When a surface Zr atom (bonded to 7 O, and to S of the adsorbate; 1.5 Å below the adsorbate-free surface's top heavy atom) beside reacted MeSH (split into CH3S (on Zr) and H (on O)) on clean monoclinic ZrO<sub>2</sub>(-111) slab (0.75 nm⁻² coverage) is calculated with r²SCAN ΔSCF on r²SCAN+rVV10 geometries (remark: its lab check passed, but had no case like this; its calibration, in a metal, may not carry over; other products may be lower; less sure for a transition metal in a compound), the core-level Zr 3d5/2 binding energy (from the vacuum level of the adsorbate-free surface, calibrated to one measured line) is 186.76 eV.